According to ωB97M-V//ωB97X-D3(BJ), gaseous TaCl2Br2⁻ (triplet, anion of: dibromodichlorotantalum) (remark: the singlet is spin-contaminated, so the true gap is probably about twice this) has an E(singlet) − E(triplet) of 0.26 eV.

According to r2SCAN-D4//ωB97X-D3(BJ), gaseous MoOClI (name: chloroiodooxomolybdenum) (remark: the singlet is spin-contaminated, so the true gap is probably about twice this) has an E(singlet) − E(triplet) of 0.18 eV.

According to B2GP-PLYP-D3(BJ)//ωB97X-D3(BJ), gaseous RhHF2 (name: difluorohydridorhodium) (remark: the singlet is spin-contaminated, so the true gap is probably about twice this) has an E(singlet) − E(triplet) of 0.36 eV.

According to PBE0-D3(BJ)//ωB97X-D3(BJ), gaseous Rh(NH3)⁺ (triplet, cation of: amminerhodium) (remark: the singlet is spin-contaminated, so the true gap is probably about twice this) has an E(singlet) − E(triplet) of 0.31 eV.

According to ωB97M-V//ωB97X-D3(BJ), gaseous CoCp(CO) (name: carbonyl(cyclopentadienyl)cobalt) (remark: the singlet is spin-contaminated, so the true gap is probably about twice this) has an E(singlet) − E(triplet) of 0.57 eV.

At the r2SCAN-D4//ωB97X-D3(BJ) level, gaseous Ir(OAc)2⁺ (triplet, cation of: bis(acetato)iridium) (remark: the singlet is spin-contaminated, so the true gap is probably about twice this) shows an E(singlet) − E(triplet) of 0.24 eV.

At the PBE0-D3(BJ)//ωB97X-D3(BJ) level, gaseous Ir(NH3)⁻ (triplet, in loosely held pieces, anion of: ammineiridium) (remark: the singlet is spin-contaminated, so the true gap is probably about twice this) shows an E(singlet) − E(triplet) of 0.45 eV.

According to PBE0-D3(BJ)//ωB97X-D3(BJ), gaseous Ru(O)H⁻ (triplet, anion of: hydridooxoruthenium) (remark: the singlet is spin-contaminated, so the true gap is probably about twice this; a ground state's spin is unsure) has an E(singlet) − E(triplet) of 0.25 eV.